DFT results

Q: What does PBEsol on r2SCAN geometries give for interstitial O (3.3 Å into the electrode from the electrode's outer plane; nearest its centre are O at 0.0 Å, Ta at 2.0 Å and Ta at 2.0 Å) in a stack of TaN(001)/amorphous Al2O3/TaN(001) with an excess of 4.8 O atoms nm⁻² (remark: atoms' shifts narrowly missed their lab check; one small model of the interface; the stack has a lower, rebuilt form; includes a wider rearrangement of the stack)?
A: The initial-state Ta 4f binding-energy shift caused by the defect (mean over 2 atoms 2.0 Å from the defect's centre, the lower in value of 2 sorts there) is -0.06 eV, the initial-state Ta 4f binding-energy shift caused by the defect (mean over 2 atoms 2.0 Å from the defect's centre, the higher in value of 2 sorts there) is 0.05 eV, the initial-state N 1s binding-energy shift caused by the defect (mean over 2 atoms 2.3 Å from the defect's centre, the 3rd highest in value of 3 sorts there) is -1.04 eV, the initial-state N 1s binding-energy shift caused by the defect (one atom 2.3 Å from the defect's centre, the 2nd highest in value of 3 sorts there) is -0.88 eV, the initial-state N 1s binding-energy shift caused by the defect (one atom 2.3 Å from the defect's centre, the highest in value of 3 sorts there) is -0.66 eV and the initial-state Ta 4f binding-energy shift caused by the defect (one atom 3.3 Å from the defect's centre) is 0.08 eV.

Q: What does PBEsol on r2SCAN geometries give for an O vacancy (2.0 Å into the amorphous HfO2 from the electrode's outer plane; nearest its centre are N at 1.2 Å, O at 1.8 Å and Ta at 2.0 Å) in a stack of TaN(001)/amorphous HfO2/TaN(001) with an excess of 4.8 O atoms nm⁻² (remark: atoms' shifts narrowly missed their lab check; one small model of the interface; the stack has a lower, rebuilt form; includes a wider rearrangement of the stack; atoms move off their sites; a lower structure may be missing)?
A: The initial-state Ta 4f binding-energy shift caused by the defect (one atom 3.5 Å from the defect's centre) is -0.10 eV, the initial-state N 1s binding-energy shift caused by the defect (one atom 3.5 Å from the defect's centre) is -0.05 eV, the initial-state Hf 4f binding-energy shift caused by the defect (one atom 3.5 Å from the defect's centre) is 0.47 eV, the initial-state O 1s binding-energy shift caused by the defect (one atom 3.5 Å from the defect's centre) is 0.14 eV and the initial-state O 1s binding-energy shift caused by the defect (one atom 3.6 Å from the defect's centre) is -0.07 eV.